Computed values

CaMgAu2Sn (space group I-4m2) / OFR2 / density of states within about 0.2 eV of the Fermi level 0.533 states/eV per atom
Sn7C (space group P-43m, no. 215), [001]–[110] shear strain: +1.5% / r²SCAN / density of states within about 0.2 eV of the Fermi level 0.283 states/eV per atom / energy relative to the unstrained cell 0.514 meV/atom / shear stress 0.384 GPa